DFT results

We ran r2SCAN meta-GGA on diffusion of the Ni vacancy along the coincidence interface of NiAl(110) with Ta-terminated WC-type TaN(0001) (matched at 13:20 surface cells, rotated by 16.1°, TaN strained by 1.5% and -0.6%) (remark: this method missed its lab check; an idealized interface; may depend on the cell's width) and found that its migration energy along [001] is 2.60 eV, its migration energy along [1$\bar{1}$0] is 2.60 eV, its lowest-direction migration energy relative to bulk is -0.20 eV and its migration barrier in the easiest direction minus the bulk's, plus the segregation energy is -0.69 eV.
We ran r2SCAN+SOC + Boltzmann transport with a constant mean free path on HfB$_{12}$ (hafnium dodecaboride) (#225) (r2SCAN structure) (remark: the same calculation in r2SCAN missed its lab check) and found that its ordinary Hall coefficient for ω$_{cτ}$ ≪ 1 at 295 K (R$_H$ < 0 for electrons) is -2.28 ×10⁻¹⁰ m³/C.
We ran HSE06 ΔSCF on r2SCAN geometries on substitutional K on the Zn site in wurtzite ZnO (charge -1, atom: Zn with 4 O at 1.98 to 2.04 Å, 5.0 Å from the defect) (remark: such values missed their lab check, which had only other elements) and found that its Zn 2p core-level binding energy shift from the defect-free crystal is -0.42 eV.
We ran LDA on PBEsol geometries on randomly distributed H interstitials in NiSi (nickel monosilicide) (#62) (6.2 per 100 lattice sites) and found that its density of states at the Fermi level is 0.30 states/(eV atom).
When a Sb$_\text{Al}$ center in alpha-alumina (neutral) is calculated with r2SCAN + T-matrix (remark: not checked against measurements), the resonant frequency of phonon–defect scattering is 3.9 THz.
When sulfur impurity at the Σ5 (210)[001] symmetric tilt boundary in fcc copper (substituting for Cu, 3.5 solute atoms per nm²) is calculated with r2SCAN + Landauer transport (remark: this method missed its lab check on pure metals' clean boundaries), the added area-specific resistance vs. the undoped boundary is 0.517 fΩ m², the RA is 0.659 fΩ m², the mean electron reflection probability is 43.3 % and the Landauer conductance per unit area is 0.6570 ×10¹⁵ S/m².
We ran PBEsol ΔSCF on r2SCAN+rVV10 geometries on a Ga atom (in C2H8GaHfO3; bonded to 2 O and 2 C) of the adsorbed product of the step Hf-O-H* + GaMe3 → Hf-O-GaMe2* + CH4 (earlier: HfCl4 binds at O-H and loses Cl as HCl, then H2O replaces the grafted group's Cl with OH, releasing HCl (three times)) on α-cristobalite SiO2(101) with 4.9 single silanols per nm² (coverage 0.61 per nm²) (remark: its lab check passed, but had no case like this; its calibration, in a metal, may not carry over; the product may have lower forms) and found that its Ga 2p3/2 core-level binding energy (CLBE, from the surface's pre-adsorption vacuum level, aligned to one measured peak) is 1122.73 eV.
We ran LAK on r2SCAN geometries on an O atom (bonded to 1 In and 2 Ga; to 2 In and 2 Ga without the defect; 3.48 Å from the defect) at an O vacancy holding two H (charge +2; as one H on metal and a hydroxyl; the missing O was bonded to 1 In and 3 Ga; nearest metals Ga at 1.9 Å, Ga at 2.2 Å, Ga at 2.3 Å, In at 2.5 Å and Ga at 3.6 Å) in amorphous In-Ga oxide (In:Ga = 1:5) (remark: such values missed their lab check; a learned potential made the glass) and found that its NQCC C_Q for ¹⁷O is 4.92 MHz.